First-principles data

optB88-vdW//rev-vdW-DF2 predicts that the reaction MoH2Cp2* → MoH2(Cp)* + (Cp)* on Mo(110) precovered with 10.3 CO per nm² (1.75 nm² cell) (remark: the same calculation in rev-vdW-DF2 missed its lab check on clean surfaces' barriers; the saddle has no imaginary mode on a rigid slab; any barrier to entering the layer is left out) has an ETS relative to the gas-phase reactant of -1.25 eV.
RPBE//rev-vdW-DF2 predicts that the reaction Rh(C2H4)2(Cp)* → Rh(C2H4)2* + (Cp)* on Rh(100) (remark: the barrier may be too low, as DFT didn't follow the whole path) has an ETS relative to the gas-phase reactant of -0.68 eV.
optB88-vdW//rev-vdW-DF2 gives iodine loss from adsorbed CH3CH2I (CH3CH2I* → C2H5* + I*) on the Ir(111) slab carrying 1.9 preadsorbed C5H4Me groups per nm² (1.61 nm² cell) (remark: the same calculation in rev-vdW-DF2 missed its lab check on clean surfaces' barriers; any barrier to entering the layer is left out; further bonds break past the saddle) an ETS relative to the gas-phase reactant of -0.58 eV.
optB88-vdW//rev-vdW-DF2 gives chd* → cyclo[CH2CHCHCHCHCH]* + H* on Ru(0001) with 4.9 C2H5 nm⁻² preadsorbed (1.02 nm² cell, chd: 1,3-cyclohexadiene) (remark: the same calculation in rev-vdW-DF2 missed its lab check on clean surfaces' barriers; the layer has a lower arrangement that the search missed; the layer rearranges into a higher form than its reference, and a lower one may exist; the search may have missed a lower arrangement of the layer; any barrier to entering the layer is left out) an ETS relative to the gas-phase reactant of -0.40 eV.